Simulation summary

MgAg₃ZnGa in No. 11 / r²SCAN+SOC / average volume per atom 17.0 Å³/atom
La₇YHf₆ in No. 38 / PET-OMAD-S (machine-learned potential) / highest phonon frequency at q = 0 for the cell used in the calculation 128.7 cm^-1 / mixing energy relative to Y₄Hf₃ and La₄Hf₃ in the I4/mmm structure 8.604 meV/atom
WMn₂ in No. 194 / HSE12 / density of states within about 0.4 eV of the Fermi energy 0.539 states/eV per atom
TaNbAsP in No. 7, neutral As vacancy (site 2 of 2), simulation box of 32 atoms / DFT-r2SCAN / average nearest-neighbor outward relaxation at the defect site -0.027 Å / displacement d_max of the most displaced host atom 0.060 Å
(1 0 0)-oriented EuRh₂Ge₂ surface in No. 139, film thickness 4.1 Å / HSEsol / work function Φ 4.26 eV
β-arsenic tritelluride, Pd incorporated on the Te sublattice (3-fold site), substituted fraction x = 1/21 / DFT-r2SCAN (remark: doubtful: it includes the strain energy of another functional's geometry) / substitution energy E_sub 0.16 eV
TiRu₃RhAl₃ in No. 99, Mn incorporated on the Ti sublattice, substituted fraction x = 1/4 / DFT-HSE06 / density of states within about 0.4 eV of the Fermi energy 0.397 states/eV per atom / spin polarisation in the vicinity of the Fermi level 9.21 % / net magnetic moment of the simulation cell (spin only) 4.713 μ_B / largest single-site spin moment (m_max) 4.167 μ_B
delafossite silver aluminate in No. 166, As incorporated on the O sublattice, substituted fraction x = 1/14 / vdW-DF2 (remark: doubtful: it includes the strain energy of another functional's geometry) / substitution energy E_sub 7.48 eV
NaBaBO₃ in No. 12, S incorporated on the O sublattice (site 1 of 2), substituted fraction x = 1/24 / DFT-HSE06 / theoretical widest DOS gap near the Fermi level EF 5.027 eV / theoretical energy of the lowest unoccupied state relative to the highest occupied state 5.027 eV
TiIr2Ga in P4/mmm, neutral Ti-on-Ir antisite, 32-atom cell / r²SCAN+SOC / density of states within about 0.4 eV of the Fermi energy 0.487 states/eV per atom
CdZn₅SSe₅ in No. 8, neutral Zn vacancy (site 2 of 5), simulation box of 36 atoms / DD-r²SCANH / theoretical widest DOS gap near the Fermi level EF 2.132 eV
Li₃UO₄ in No. 139, neutral Li vacancy (site 1 of 2), simulation box of 40 atoms / PBEsol+SOC (remark: doubtful: the moment doesn't fit the electron count, so bands are partly filled on this k-mesh) / theoretical widest DOS gap near the Fermi level EF 1.692 eV / theoretical energy of the lowest unoccupied state relative to the highest occupied state 0.000 eV
Ga₂SiGeO₆ in No. 157 / DFT-PBEsol / ΔHf -1.97 eV atom⁻¹
(1 1 0)-oriented CaLaS₂ surface in No. 123, film thickness 14.3 Å / DFT-PBEsol / surface formation energy 0.61 J/m^2
TiVO₃ in No. 148 / DFT-r2SCAN / a 5.053 Å / c-axis lattice parameter 13.96 Å
Pt₄AuCu in No. 123 / r²SCAN+SOC / theoretical band-gap energy 0.00 eV
(1 0 0)-oriented Hf₆MoAl surface in No. 139, film thickness 11.3 Å / DFT-HSE06 (remark: doubtful: it includes the strain energy of another functional's geometry) / surface formation energy 1.85 J/m^2
MgTiIrRh in No. 216, Pt incorporated on the Rh sublattice, substituted fraction x = 1/8 / DFT-HSE06 / density of states within about 0.4 eV of the Fermi energy 0.249 states/eV per atom
Cs₂SrMgBi₂ in No. 115, neutral Sr on the Cs site, 24-atom host supercell, chemical potentials taken from the elemental phases / DFT-r2SCAN / formation enthalpy 0.62 eV
(112̄0)-oriented CsSnSb surface in No. 186, film thickness 4.5 Å / DFT-HSE06 / theoretical min. direct gap 1.398 eV
(1 1 0)-oriented RuFeAl₂ surface in No. 225, film thickness 6.2 Å / PBEsol+DMFT / highest long-lived on-site d-electron moment in the paramagnetic (PM) phase 1.955 μ_B / maximum short-time (τ = 0) d-shell moment 2.348 μ_B / effective mass enhancement 3.237
Cr₃Al in No. 223 / DFT-HSE06 / density of states within about 0.4 eV of the Fermi energy 0.504 states/eV per atom
PtRh₂S₄ in No. 141, neutral Pt on the Rh site, simulation box of 28 atoms / DFT-r2SCAN / average nearest-neighbor outward relaxation at the defect site 0.027 Å / displacement d_max of the most displaced host atom 0.035 Å
MnGaAl in No. 131, neutral Mn vacancy, 24-atom host supercell, chemical potentials taken from the elemental phases / DFT-r2SCAN / formation enthalpy 1.50 eV
CsNaHgTe2 in I-4m2, neutral Na-on-Hg antisite, 45-atom cell, from the pure elements / MS1 (remark: doubtful: it includes the strain energy of another functional's geometry) / formation enthalpy -0.30 eV
(1 1 0)-oriented ScPdIn₂ surface in No. 12, film thickness 11.2 Å / DFT-r2SCAN / density of states within about 0.2 eV of the Fermi energy 0.653 states/eV per atom
Nb₃Al₂C in No. 213, Ni incorporated on the Al sublattice, substituted fraction x = 1/8 / DFT-PBEsol / substitution energy E_sub -0.03 eV
CaMgNi₃O₈ in No. 8 / DFT-HSE06 / mixing energy relative to Ca₂Ni₃O₈ and Mg₂Ni₃O₈ in the C2/m structure 21.91 meV/atom
V4GaC3 in P63/mmc, S substituting for C (site 1 of 2), 5.56% S / HSE12s / density of states within about 0.4 eV of the Fermi energy 0.335 states/eV per atom
LaCuIn₂, (001) film, approximately 11 Å thick, indexed in the unit cell of the ordered structure / DFT-PBEsol / a 4.504 Å / length of lattice vector b 11.05 Å / mean NN distance 2.822 Å / thickness d from the bottommost to the topmost atom 10.04 Å
gallium(III) oxide (Ga₂O₃) in No. 60, (0 1 0) slab, film thickness 5.0 Å / TM / E_vac − E_VBM 6.52 eV
Ga₂AlN₂As in No. 6, neutral As on the Ga site (site 1 of 4), simulation box of 24 atoms / mTASK / density of states within about 0.4 eV of the Fermi energy 0.037 states/eV per atom